| Formula | Case | Functional | Remark | Result |
|---|---|---|---|---|
| a-SiO2 slab with a trimethylsilyloxy surface density of 2.1/nm² and a surface OH density of 2.1/nm² | etch step (*O)3Si(OH) + HF(g) + H2O(g) → (*O)2SiF(OH) + *OH + H2O(g) (HF breaking the Si-O back bond, with H2O as the proton's relay), four-coordinate Si site, Si-O = 1.60/1.61/1.62/1.65 Å in the initial state, 1.61 Å bond dissociates, 1.45 nm² periodic cell | r2SCAN+rVV10 | one patch of a glass that a learned potential made; one site of one small amorphous model | change in zero-point energy from the adsorbed reactant to the transition state -0.02 eV; ZPE(TS) − ZPE(separated reactants) 0.18 eV; zero-point energy correction to the co-adsorption energy of the two reactant molecules 0.20 eV; zero-point contribution to ΔE_rxn from separated reactants to separated products 0.12 eV |
| hydroxylated α-Al2O3(0001), with 15.3 bridging OH per nm² | reaction O-H* + InMe2(dmp) → O-InMe(dmp)* + CH4 (first ligand exchange; dmp = 3-dimethylaminopropyl), 1.37 nm² cell | r2SCAN+rVV10 | - | ZPE(TS) − ZPE(adsorbed reactants) -0.13 eV; zero-point energy of the transition state relative to that of the isolated reactants -0.11 eV; change in zero-point energy from isolated reactants to isolated products -0.03 eV |
| Si(100)-2×1 with both atoms of every dimer capped by a single H | reaction Si-H* + Cu(dmap)2 → Si-Cu(dmap)* + Hdmap (ligand exchange on a hydrogen-ended surface; dmap = 1-dimethylamino-2-propoxo), cell cross-section 1.18 nm² parallel to the surface | r2SCAN+rVV10 | crowded by its periodic images; the saddle may be that of another motion | difference in zero-point energy between the transition state and the adsorbed state 0.05 eV; ΔZPE of the transition state relative to the separated reactants 0.05 eV |
| Ge(100)-(2×1), with one H on each dimer atom | reaction Ge-H* + SiH2Cl2 → Ge-SiH2Cl* + HCl (ligand exchange on a hydrogen-ended surface), 1.28 nm² cell | r2SCAN+rVV10 | - | difference in zero-point energy between the transition state and the adsorbed state -0.08 eV; ΔZPE of the transition state relative to the separated reactants -0.06 eV; zero-point energy correction to the adsorption energy before reaction 0.02 eV; zero-point vibrational energy (ZPVE) correction to the reaction energy between separated reactants and separated products -0.05 eV |